Task: estimate the PBEsol result for In4B2NSb5 (space group P3m1, No. 156).
Answer: atomic volume 23.2 Å³ per atom

Q: What does LDA give for ordered AlP0.5As0.5 (space group P3m1, No. 156) (+1% axial strain in the [11-20] direction) (remark: without LO-TO splitting)?
A: The ω_max(Γ) is 462 cm-1.

Q: What does PBE give for Nb4Ag (space group I4/mmm, No. 139) (remark: doubtful: it includes the strain energy of another functional's geometry)?
A: The formation energy is 0.19 eV per atom.

Task: estimate the r2SCAN+rVV10 result for Heusler TiRu2Al.
Answer: elastic stiffness c44 102.0 GPa, isotropic Poisson ratio (VRH) 0.306, longitudinal sound speed in the polycrystalline material 6.659 km/s, transverse elastic wave velocity in the polycrystal 3.521 km/s and elastic Debye temperature θD 488.4 K

Task: estimate the Stillinger-Weber (force field) result for Zn6SSe2Te3 (space group P3m1, No. 156).
Answer: lowest optical-branch frequency at the BZ center (negative for an imaginary mode) 34.93 cm-1

Task: estimate the r2SCAN result for Nb5MoN6 (space group Amm2) (+2% uniaxial strain along [010]).
Answer: mean density of states in a window of roughly ±0.4 eV centred on EF 0.200 states/eV per atom

Task: estimate the GFN1-xTB (tight binding) result for CSi7 (space group P-43m).
Answer: atomic volume 18.9 Å³ per atom

Q: What does GW (G0W0@LDA) give for KSr2AsBr2 (space group P-6m2, No. 187) (constrained to the KSr2AsI2 lattice)?
A: The calculated Eg^dir is 0.816 eV.

Q: What does r2SCAN give for SiC (space group Imm2)?
A: The calculated Eg^dir is 1.354 eV.
In experiments on SiC (cubic, F-43m), the smallest direct gap is 6.0 eV (300 K).

Task: estimate the PBE result for YScGaN3 (space group P3m1, No. 156) (+0.75% equibiaxial strain in (0001)).
Answer: unit-cell parameter a 3.292 Å, cell length c 7.749 Å, density ρ 5.606 g cm⁻³, average nearest-neighbor distance 2.274 Å, shortest center-to-vertex distance in the Sc coordination polyhedron 2.255 Å and longest Sc bond length in the first coordination shell 2.317 Å

Q: What does PBE give for CuGe2N3 (space group Cmc21) (-2.4% biaxial strain in the (001) plane)?
A: The unit-cell parameter a is 9.383 Å, the b is 5.421 Å, the cell length c is 5.314 Å, the density ρ is 6.164 g cm⁻³, the average nearest-neighbor distance is 1.879 Å and the shortest center-to-vertex distance in the Cu coordination polyhedron is 2.014 Å.

Q: What does PBEsol give for NaTlZn2H6 (space group P4/mmm, No. 123) (under 5 GPa)?
A: The mean density of states in a window of roughly ±0.2 eV centred on EF is 0.085 states/eV per atom.

Task: estimate the r2SCAN result for ordered Hf0.125Ti0.875Si (space group Pm, No. 6) (remark: doubtful: it includes the strain energy of another functional's geometry).
Answer: formation energy -0.79 eV per atom

Task: estimate the PBEsol result for In3AlP4 (space group R3m) (+2% biaxial strain in the (0001) plane, other dimensions held).
Answer: strain energy Es 9.772 meV/atom and mean in-plane stress σ∥ (positive = tensile) 3.139 GPa

Q: What does rigid-ion Morse (force field) give for cubic BaTiO3 (space group Pm-3m)?
A: The ΔE (vs. P4mm phase) is 0.00 meV/atom.

Task: estimate the rev-vdW-DF2 result for SnGeSSe (space group Pmc2_1, No. 26) (+1.5% axial strain in the [001] direction).
Answer: strain energy Es 0.833 meV/atom and longitudinal stress in uniaxial tension (+) or compression (−) 0.805 GPa

Q: What does PBEsol give for ordered Sn0.0625Ge0.0625Si0.875 (space group P-42m, No. 111)?
A: The atomic volume is 21.2 Å³ per atom.

Q: What does PET-OMAD-S (machine-learned potential) give for LiPtAl2 (space group Fm-3m) (remark: without LO-TO splitting)?
A: The ω_max(Γ) is 418 cm-1.

Q: What does PET-OMAD-S (machine-learned potential) give for YSc2Al3N6 (space group C2/m, No. 12)?
A: The atomic volume is 11.0 Å³ per atom.

Q: What does HSE06@PBE give for a sheet of In2PBr?
A: The electron affinity χ is 5.20 eV.

Q: What does SCAN give for MgCd2ZnO4 (space group Pm) (remark: doubtful: it includes the strain energy of another functional's geometry)?
A: The formation energy is -1.74 eV per atom.

Task: estimate the LDA result for a sheet of SnS2.
Answer: electron affinity χ 5.79 eV

Task: estimate the HSEsol result for h-ScN.
Answer: calculated bandgap energy 1.44 eV
Experiment gives ScN (Fm-3m) a band gap of 0.9 eV.

Q: What does PBE give for Sc3AlO6 (space group Cm, No. 8) (+1.6% axial strain in the [010] direction)?
A: The unit-cell parameter a is 11.38 Å, the b is 3.158 Å, the cell length c is 6.755 Å, the density ρ is 3.668 g cm⁻³, the average nearest-neighbor distance is 1.975 Å and the shortest center-to-vertex distance in the O coordination polyhedron is 1.841 Å.

Q: What does r2SCAN+rVV10 give for CuTaCo2 (space group P4/mmm, No. 123) (remark: doubtful: it includes the strain energy of another functional's geometry)?
A: The formation energy is 0.01 eV per atom.

Q: What does PBE give for BaCrO2 (space group P4/mmm, No. 123)?
A: The highest spin moment of any atom is 3.019 Bohr magnetons.

Task: estimate the SCAN result for Sr2TiFeO6 (space group Fm-3m, No. 225).
Answer: calculated bandgap energy 0.00 eV

Task: estimate the rev-vdW-DF2 result for Hf3S2Se2Te2 (space group C2/m, No. 12) (remark: doubtful).
Answer: mean density of states in a window of roughly ±0.2 eV centred on EF 0.105 states/eV per atom

Q: What does rSCAN give for GaAlSbBi (space group Pmm2)?
A: The formation energy is -0.12 eV per atom.

Task: estimate the PBE result for SnGe3Si2N8 (space group Pm, No. 6) (-1.5% axial strain in the [100] direction).
Answer: hole conductivity effective mass (directional harmonic mean) 2.016 m_0, strain energy Es 1.751 meV/atom and longitudinal stress in uniaxial tension (+) or compression (−) -2.635 GPa

Task: estimate the PBEsol result for L11 CuPt (space group R-3m).
Answer: ⟨vF⟩ 7.505 10⁵ m/s, direction-averaged ωp 7.016 eV, ωp (basal plane) 7.855 eV, intraband plasma frequency ωp (E ∥ c) 4.926 eV, orientation-averaged ρλ product 8.252 10⁻¹⁶ Ω m² and ab-plane ρ × λ 6.727 10⁻¹⁶ Ω m²

Task: estimate the PBEsol result for Li2MgPb (space group Fm-3m, No. 225).
Answer: formation energy -0.29 eV per atom